{"compound": "Ge(100)-(2×1), with one OH and one H on each dimer, and every OH on the same side of the row", "system": "reaction O-H* + SiH3(NiPr2) → O-SiH3* + HNiPr2 (first ligand exchange), 1.28 nm² cell", "method": "ωB97M-V//r2SCAN+rVV10 with a CCSD(T) cluster correction", "remark": "r2SCAN+rVV10 missed its lab check on barriers; a higher saddle may lie on the way", "Ea (relative to the adsorbed state) [eV]": 0.59, "transition-state energy relative to the separated reactants [eV]": -0.20}
{"compound": "(0001) surface of β-Si3N4 terminated by OH (6.0 nm⁻²) and NH (6.0 nm⁻²)", "system": "etch step (*N)2(*NH)SiF + HF(g) → (*N)(*NH)SiF2 + *NH (HF breaking the Si-N back bond (to *N)), periodic slab with a lateral area of 1.50 nm²", "method": "rev-vdW-DF2//r2SCAN+rVV10", "remark": "r2SCAN+rVV10 missed its lab check on barriers; the saddle may be that of another motion; the surface is metastable, as it has a lower form", "forward barrier from the adsorbed state [eV]": 1.19, "transition-state energy relative to the separated reactants [eV]": 0.70, "reverse activation energy [eV]": 0.39}
{"compound": "Si(100)-2×1:Cl, with a single Cl on every dimer atom", "system": "reaction Cl* + SiH3Me → H* + SiH2MeCl (SiH3Me = methylsilane), lateral cell area: 1.18 nm²", "method": "r2SCAN+rVV10", "remark": "this method missed its lab check on barriers", "activation energy Ea referenced to the adsorbed state [eV]": 1.48, "transition-state energy relative to the separated reactants [eV]": 1.29}
{"compound": "a-Al2O3 with a surface OH coverage of 7.2 per nm²", "system": "reaction O-H* + Mo(PhEt)2 → O-Mo(PhEt)(PhEt·H)* (Mo(PhEt)2 = bis(ethylbenzene)molybdenum) at a full inhibitor layer of butylphosphonic acid (bound by BuPO3H2 + OH* → PC4H10O3* + H2O; 5.4 per nm²), lateral cell area: 1.11 nm²", "method": "r2SCAN+rVV10", "remark": "not checked against measurements; a surface atom is drawn up, over an unknown barrier; crowded by its periodic images; from a constrained structure, not a true saddle; one patch of a glass that a learned potential made; the reference layer relaxed to a lower form; the slab has a lower form", "activation energy Ea referenced to the adsorbed state [eV]": 16.14}
{"compound": "hydroxylated α-cristobalite SiO2(101) with 4.9 single silanols per nm²", "system": "reaction Sn-O-H* + HfCl4 → Sn-O-HfCl3* + HCl (next cycle's ligand exchange; following O-H* + SnCl4 → O-SnCl3* + HCl and then O-SnCl3* + H2O → O-SnCl2(OH)* + HCl and then O-SnCl2(OH)* + H2O → O-SnCl(OH)2* + HCl and then O-SnCl(OH)2* + H2O → O-Sn(OH)3* + HCl; the grafted Sn is bonded to one O and one OH of the surface), 1.63 nm² slab cell", "method": "HSE06-D3(BJ)//r2SCAN+rVV10", "remark": "r2SCAN+rVV10 missed its lab check on barriers; a lower path may exist", "Ea (relative to the adsorbed state) [eV]": 1.10, "transition-state energy relative to the separated reactants [eV]": -0.77, "reverse barrier from the adsorbed products [eV]": 0.01, "ΔE‡_overall, largest rise from any state to a subsequent one, desorption step included [eV]": 1.48}
{"compound": "Si0.5Ge0.5(100) surface with OH on the Si atom and H on the Ge atom of every dimer, on alternating sides of the dimer row", "system": "etch step (*Ge)2(*GeH)Si(OH) + HF(g) → (*Ge)2(*GeH)SiF + H2O(g) (HF replacing OH), central Si with r(Si–O) = 1.66 Å and r(Si–Ge) = 2.39, 2.39, 2.46 Å before reaction, scissile bond 1.66 Å, A_cell = 1.22 nm²", "method": "r2SCAN+rVV10", "remark": "this method missed its lab check on barriers; one random arrangement of the alloy", "forward barrier from the adsorbed state [eV]": 1.13, "transition-state energy relative to the separated reactants [eV]": 0.42, "reverse barrier from the adsorbed products [eV]": 1.29}
{"compound": "bare Mo(110) surface", "system": "reaction C5H9O* → C4H9* + CO* at a full inhibitor layer of pivalic acid (bound by tBuCOOH → C5H9O* + O* + ½ H2; 2.6 per nm²), lateral cell area: 1.54 nm²", "method": "optB88-vdW//r2SCAN+rVV10", "remark": "r2SCAN+rVV10 missed its lab check on layers' densities and losses", "activation energy [eV]": 1.77}
{"compound": "a-HfO2 with a surface OH coverage of 6.7 per nm²", "system": "reaction OH* + PhPO3H2 → C6H6O3P* + H2O (with further changes of bonds; PhPO3H2 = phenylphosphonic acid), lateral cell area: 1.19 nm²", "method": "HSE06-D3(BJ)//r2SCAN+rVV10", "remark": "r2SCAN+rVV10 missed its lab check on barriers; one patch of a glass that a learned potential made", "activation energy Ea referenced to the adsorbed state [eV]": 0.10, "transition-state energy relative to the separated reactants [eV]": -2.15}
{"compound": "AlN(0001) with 75% of the surface Al atoms bearing NH2 and 25% bearing NH3", "system": "reaction AcOH → C2H3O2* + H* (AcOH = acetic acid), lateral cell area: 1.00 nm²", "method": "r2SCAN+rVV10", "remark": "this method missed its lab check on barriers; the polar slab has an unscreened field", "activation energy Ea referenced to the adsorbed state [eV]": 0.00, "transition-state energy relative to the separated reactants [eV]": -0.63}
{"compound": "OH-terminated amorphous InGaZnO4 (6.9 OH/nm²)", "system": "reaction O-H* + O-SiCl3* → (O)2SiCl2* + HCl (later ligand exchange; following O-H* + SiCl4 → O-SiCl3* + HCl; the grafted Si is bonded to one O of the surface), 1.16 nm² slab cell", "method": "RPBE//r2SCAN+rVV10", "remark": "r2SCAN+rVV10 missed its lab check on barriers; may be largely strain; one patch of a glass that a learned potential made", "activation barrier [eV]": 0.91, "reverse barrier from the adsorbed products [eV]": 0.95}